a-HfO₂ surface, no adsorbates, etch step *OH + *OH → *O + H2O(g) (H2O forming from OH and a neighbouring OH; once the site has reacted with 2 HF), 1.19 nm² slab cell | r²SCAN+rVV10 (remark: not checked against measurements; a better way to the gas may need less; one patch of a glass that a learned potential made) | product desorption energy 1.12 eV
Rh2Si [Pnma], jump of one host Rh atom into a neighboring Rh vacancy, 2.8 Å jump with fractional vector -0.37, 0, 0.27, from the 4c Rh site whose nearest neighbor is Si at 2.47 Å to the 4c Rh site whose nearest neighbor is Si at 2.39 Å | DFT-PBEsol (remark: not checked against measurements) | activation barrier for the jump 1.57 eV | migration energy of the reverse jump, Em,rev 1.54 eV
Si(OEt)4 adsorbed on bare monoclinic ZrO2(-111), undissociated, 0.75 molecules/nm² | r²SCAN+rVV10 | net atoms-in-molecules (Bader) charge on the adsorbate 0.10 e | vacuum energy level shift on adsorption -0.99 eV
yttrium and scandium co-doped monoclinic ZrO₂ (P21/c) on 3.12% and 3.12% of cation sites respectively, with 1.56% of O sites vacant for charge compensation, fully relaxed Zr₃₀YScO₆₃ supercell, one special quasi-random structure | DFT (r2SCAN) (remark: not checked against measurements) | min(apc, bpc, cpc) 5.167 angstrom | length of the middle pseudocubic axis 5.231 angstrom | longest edge of the pseudocubic cell 5.329 angstrom